r2SCAN+U predicts that Zn2VO4 in P4122 has an effective hole mass parallel to the ab plane of 6.7 m_0 and a m$_h$* (∥ c) of 14 m_0. r2SCAN predicts that Cs$_3$LiTi$_7$O$_{16}$ in P1 has an effective mass of holes in a direction inclined at 6° to [1−10] of 0.70 m_0 and an effective mass of holes in a direction inclined at 6° to [110] of 1.1 m_0. r2SCAN+rVV10 gives CsSrInBr$_6$ in P312 an effective hole mass parallel to the ab plane of 21 m_0 and a m$_h$* (∥ c) of 16 m_0. r2SCAN+rVV10 predicts that TaO$_2$I in Cmcm has an a-axis hole effective mass of 0.42 m_0, a m$_h$* (∥ c) of 1.4 m_0 and a hole effective mass along the b axis of 2.2 m_0. r2SCAN gives NaCeClF4 in C2/m a m$_h$* (∥ c) of 0.78 m_0. r2SCAN predicts that Li3Tl3PtO8 in R-3m has an effective hole mass parallel to the ab plane of 3.9 m_0 and a m$_h$* (∥ c) of 3.6 m_0. r2SCAN+rVV10 gives K$_4$BrCl$_3$ in Cmmm a m$_h$* (∥ c) of 1.4 m_0, an a-axis hole effective mass of 23 m_0 and a hole effective mass along the b axis of 34 m_0. r2SCAN+rVV10 predicts that La$_2$SnSe$_4$ in C2/m has a hole effective mass at 4° from the a* axis of 0.49 m_0, a hole effective mass along the b axis of 0.82 m_0 and a valence-band hole effective mass at an angle of 4° to c of 1.1 m_0. r2SCAN+rVV10 gives C$_{24}$H$_{26}$N$_2$O$_2$Si$_2$ in P-1 an effective mass of holes in a direction inclined at 15° to [101] of 1.7 m_0, an effective mass of holes in a direction inclined at 20° to [10−1] of 3.4 m_0 and a hole effective mass m$_h$* at 4° from the b* axis of 16 m_0. r2SCAN+rVV10 predicts that K$_3$NaTl$_4$Br$_8$ in R-3m has an effective hole mass parallel to the ab plane of 2.1 m_0 and a m$_h$* (∥ c) of 0.63 m_0. r2SCAN+rVV10 gives AgP$_3$Se$_6$ in C2 a m$_h$* (17° from c*) of 0.42 m_0, a hole effective mass along the b axis of 0.92 m_0 and a hole effective mass at 17° from the a axis of 1.2 m_0. r2SCAN+rVV10 predicts that Rb$_3$Sc$_2$NpS$_6$ in C2/m has an a-axis hole effective mass of 5.1 m_0. r2SCAN+rVV10 predicts that C$_{14}$H$_{12}$N$_2$O in P-1 has a hole effective mass at 4° from the a axis of 3.7 m_0, a hole effective mass perpendicular to the ab plane of 22 m_0 and a hole effective mass m$_h$* at 4° from the b* axis of 29 m_0. r2SCAN+U gives LiSrFeF$_6$ in P2$_1$/c a hole effective mass along the b axis of 13 m_0 and an a-axis hole effective mass of 38 m_0. r2SCAN+rVV10 predicts that NaAgSnCl$_6$ in P-31c has an effective hole mass parallel to the ab plane of 1.7 m_0 and a m$_h$* (∥ c) of 1.3 m_0. r2SCAN+rVV10 gives HfSnO$_3$ in R-3 an effective hole mass parallel to the ab plane of 0.51 m_0 and a m$_h$* (∥ c) of 0.75 m_0.